[r²SCAN+rVV10//rev-vdW-DF2] atomic H adsorbed on Ru(0001) precovered with 1.3 (Cp) per nm², 1.59 nm² cell (remark: the same calculation in rev-vdW-DF2 missed its lab check on clean surfaces; the clean surface's cell may differ in width): weakening of adsorption relative to the clean surface (positive if weaker) = 0.02 eV